Calculated properties

compound; system; functional; remark; thermodynamically stable charge state with EF at the valence band maximum of amorphous Si3N4 [e]; equilibrium charge state at EF = EC in a-Si3N4 [e]
interstitial Si near the interface of SiO2 on Si3N4; 1.8 Å into the amorphous SiO2 from interface 1, bonded to 1 N + 2 O + 1 Si at charge +2, bonded to 2 O + 2 Si at charge 0; TASK; "one site in one model; shallow levels aren't counted; includes a wider rearrangement of the stack; the defect moves or rebonds away from this site"; 2; 0.00